transition-state theory on r2SCAN+rVV10 (no better than guessing on published processes) predicts that the initial uptake of HfCl4 with no inhibitor on bare Cu(111) versus 4H-SiC(0001), with one H on each top Si atom (p<sub>precursor</sub> = 10 Pa) (remark: this method missed its lab check on sticking probabilities; first steps on ideal surfaces, not a film's selectivity; the limits are for a further step that takes 1 s or no time; this approach missed its lab check on selectivity) has a lower limit of log10 of the uptake rate on Cu(111) over that on H-terminated SiC (150 °C) of 17.6, a lower limit of log10 of the uptake rate on Cu(111) over that on H-terminated SiC (250 °C) of 12.0, a lower limit of log10 of the uptake rate on Cu(111) over that on H-terminated SiC (350 °C) of 8.2, a upper limit of log10 of the uptake rate on Cu(111) over that on H-terminated SiC (150 °C) of 35.2, a upper limit of log10 of the uptake rate on Cu(111) over that on H-terminated SiC (250 °C) of 29.3 and a upper limit of log10 of the uptake rate on Cu(111) over that on H-terminated SiC (350 °C) of 25.3.